Computed values

[r2SCAN+rVV10 shifted to the HSE06 gap] AuSbS2 (R-3m): refractive index at 589 nm (across c) = 3.79, refractive index at 589 nm (along c) = 4.16
[r2SCAN+rVV10 shifted to the HSE06 gap] orthorhombic BiLa3Te6 (Cmc21, No. 36): refractive index at 589 nm (along a) = 3.82, refractive index at 589 nm (along b) = 3.53, refractive index at 589 nm (along c) = 4.03
[r2SCAN shifted to the HSE06 gap] rhombohedral O8RuS2Tl (R-3, No. 148): refractive index at 589 nm (across c) = 1.90, refractive index at 589 nm (along c) = 1.87
[r2SCAN shifted to the HSE06 gap] triclinic LiO6UV (P-1, No. 2): refractive index at 589 nm (at 39° from b) = 1.90, refractive index at 589 nm (at 47° from a) = 1.93, refractive index at 589 nm (at 39° from c) = 1.97
[r2SCAN shifted to the HSE06 gap] monoclinic As2O7Zr (P21/c, No. 14): refractive index at 589 nm (along b) = 1.71, refractive index at 589 nm (nearly perpendicular to the ab plane) = 1.71, refractive index at 589 nm (at 4° from a) = 1.73
[r2SCAN shifted to the HSE06 gap] monoclinic Ca2GeP2 (P21/c, No. 14): refractive index at 589 nm (at 6° from a) = 2.94, refractive index at 589 nm (along b) = 3.60, refractive index at 589 nm (nearly perpendicular to the ab plane) = 4.61
[r2SCAN+rVV10 shifted to the HSE06 gap] C3H5NO3 (P21/c): refractive index at 589 nm (nearly perpendicular to the ab plane) = 1.52, refractive index at 589 nm (along b) = 1.65, refractive index at 589 nm (at 6° from a) = 1.71
[r2SCAN shifted to the HSE06 gap] monoclinic AlBi2O6Sc (P21/c, No. 14): refractive index at 589 nm (along b) = 2.49, refractive index at 589 nm (nearly perpendicular to the ab plane) = 2.53, refractive index at 589 nm (at 10° from a) = 2.54